{"formula": "Mg on InGaAs2(110)", "xc": "r2SCAN", "interfacial energy [J/m^2]": -0.80}
{"formula": "I4/mmm Ba2ZnN2(001) on I-42d ZnSiAs2(101)", "xc": "r2SCAN+rVV10 with HSE06 band edges", "VBO (Ba2ZnN2 relative to ZnSiAs2) [eV]": -0.06, "CBO (Ba2ZnN2 relative to ZnSiAs2) [eV]": -0.57}
{"formula": "Pb(001)–corundum-type Al2O3(01−12) interface", "xc": "r2SCAN+rVV10", "interfacial distance [Å]": 2.74}
{"formula": "InPt gate electrode on amorphous Al2O3", "xc": "r2SCAN", "remark": "a learned potential made the glass", "work function Φ of the detached electrode [eV]": 4.144, "unrelaxed interfacial separation energy per unit area [J/m^2]": 0.902}
{"formula": "W2C(010)/BAs(110) junction", "xc": "r2SCAN+rVV10", "remark": "this method failed a lab check: work of separation", "work of separation [J/m^2]": 3.82}
{"formula": "MgGeP2(110)/AgGaS2(110) junction", "xc": "r2SCAN+rVV10", "work of separation [J/m^2]": 1.57, "distance between the closest film and substrate atoms [Å]": 2.30, "interface dipole [eV]": -0.35}
{"formula": "ZnCdSe (Zn fraction 0.875)/ZnSeTe (Te fraction 0.125) on a (001) GaAs substrate", "xc": "HSE06+SOC", "CBO (ZnSe0.875Te0.125 relative to Zn0.875Cd0.125Se) [eV]": 0.149, "VBO (Zn0.875Cd0.125Se relative to ZnSe0.875Te0.125) [eV]": -0.217, "computed band gap E_g of Zn0.875Cd0.125Se [eV]": 2.139, "computed band gap E_g of ZnSe0.875Te0.125 [eV]": 2.072}
{"formula": "InGaP2(100) [zincblende (110)]/Sr2In2O5(100) junction", "xc": "r2SCAN+rVV10", "shortest nearest-neighbor distance across the interface [Å]": 2.07}
{"formula": "Al in place of Si at the interface of TiSi(111) on Si(001)", "case": "1.12×10¹⁴ per cm²", "xc": "HSE06", "remark": "an idealized interface; the same calculation in r2SCAN failed its lab check", "n-type SBH [eV]": 0.56, "barrier height for hole injection from the contact [eV]": 0.59}
{"formula": "YB12 on InAlAs2(110)", "xc": "r2SCAN with HSE06 band edges", "remark": "this method failed its lab check", "Schottky barrier to the conduction band [eV]": 0.64, "Schottky barrier to the valence band [eV]": 0.72}
{"formula": "AlInAs2(100) [zincblende (110)] with a PrAlO3(11-20) overlayer", "xc": "r2SCAN+rVV10 with HSE06 band edges", "remark": "4f levels left out", "VBO (PrAlO3 relative to AlInAs2) [eV]": -3.34, "CBO (PrAlO3 relative to AlInAs2) [eV]": 0.71}
{"formula": "Fe(110) on YVO4(100) (zircon structure)", "xc": "r2SCAN+rVV10", "remark": "this method failed a lab check: a work of adhesion's change between two substrates", "work of separation [J/m^2]": 1.35, "W_adh (upper limit 2 × metal surface energy) [J/m^2]": 1.35, "Young's contact angle [degrees]": 122}